{"formula": "NiSi", "sg": "No. 62", "case": "Oᵢ, having pushed one Ni off its site", "xc": "DFT-PBEsol", "remark": "not checked against measurements", "formation energy above that of the most favorable O site, at the Ni-rich extreme where the formation energy of a native defect falls to zero [eV]": 0.25, "formation energy above that of the most favorable O site, at the Si-rich extreme where the formation energy of a native defect falls to zero [eV]": 2.01, "formation energy above that of the most favorable O site, for chemical potentials at the middle of their allowed range [eV]": 0.98}
{"formula": "Al₂Y", "sg": "No. 227", "case": "(V(Y) + Oᵢ) complex", "xc": "RPBE", "remark": "not checked against measurements", "formation energy above that of the most favorable O site, at the Al-rich extreme where the formation energy of a native defect falls to zero [eV]": 0.17, "formation energy above that of the most favorable O site, at the Y-rich extreme where the formation energy of a native defect falls to zero [eV]": 2.50, "formation energy above that of the most favorable O site, for chemical potentials at the middle of their allowed range [eV]": 1.33}